Formula & Space group & Case & Functional & Remark & Migration barrier for 3D diffusion without ZPE correction [eV] & ZPE-corrected migration barrier for 3D diffusion [eV] \\
\hline
tantalum nitride & P-6m2 & interstitial bromine (Br_i) diffusion, at the energy minimum Br displaces one N atom and sits on its lattice site & r²SCAN & not checked against measurements; the small cell strains the interstitial, raising its energy; the small cell strains the saddle, raising its energy; a lower path may have been missed; reaching this path from the most stable site may cost more & 6.02 & 6.00 \\